Within PBEsol, orthorhombic Cd2ZnS3 in Pmn21, #31 is found to have a computed smallest direct gap of 1.197 eV.
monoclinic ordered MgTe0.25S0.75 in Cm, #8 was studied in PET-OMAD-S (machine-learned potential), where its transverse speed of sound in a polycrystal equals 2.367 km/s and its elastic Debye temperature equals 271.6 K.
Within mTASK, a (100) thin film of ZnIn8 (thickness ≈ 10 Å, indexed as {110} in the underlying cubic cell, Hg substituted for the outermost In) is found to have a density of states within about 0.2 eV of the Fermi level of 0.329 states/eV per atom.
A (11-20) slab of B8 magnesium telluride (film 6.3 angstroms in thickness) was studied in HSE12s, where its electron affinity equals 4.36 eV.
Within HISS, a neutral H interstitial in MgCu2O4 in I41/amd (28-atom cell) is found to have a computed gap between filled and empty levels of 1.427 eV, a net spin moment of the cell of 1 μB and a largest spin moment on one atom of 0.747 μB.
The (110) surface of Cs2PdS2 in Cmc21 (10.6 Å film) was studied in HSE06, where its computed band gap equals 1.28 eV.
Neutral O in an interstitial position (O(i)) in tetragonal Sc2S in P4/nmm, #129 (24-atom supercell) was studied in r2SCAN, where its largest shift of a host atom equals 0.239 Å.
A neutral P self-interstitial (P(i)) in triclinic Ni12P5 in P-1, #2 (supercell size: 34 atoms, chemical potential limit: P-rich) was studied in SevenNet-l3i5 (machine-learned potential), where its defect formation energy equals 1.60 eV.